{"compound": "scheelite-type YVO4", "system": "ε_biax = +2.4% in the (100) plane, all other strains zero", "method": "RS-DDH", "calculated min. direct gap [eV]": 4.825, "observed": "unstrained YVO4 (I41/amd): band gap 3.5 eV (host of activated phosphor)"}
{"compound": "LiSeAsO", "space_group": "Cm", "method": "HSE06", "calculated min. direct gap [eV]": 1.392}
{"compound": "InB6As7", "space_group": "No. 146", "method": "r2SCAN", "calculated min. direct gap [eV]": 2.378}
{"compound": "Ba3GeS4", "space_group": "No. 123", "system": "at the lattice parameters of Ba3SnS4", "method": "HSE06", "calculated min. direct gap [eV]": 1.964}
{"compound": "potassium barium phosphide KBaP", "space_group": "No. 216", "system": "ε_biax = +2.4% in the (110) plane, all other strains zero", "method": "rSCAN", "calculated min. direct gap [eV]": 1.499}
{"compound": "KScHfTiO6", "space_group": "No. 216", "method": "TASK", "calculated min. direct gap [eV]": 1.588}
{"compound": "CCl3F3Si", "space_group": "No. 12", "method": "r²SCAN+D4", "calculated min. direct gap [eV]": 6.833}
{"compound": "strontium lutetium hafnium oxide SrLu2HfO6", "space_group": "No. 148", "method": "DD-RSH-CAM", "calculated min. direct gap [eV]": 7.084}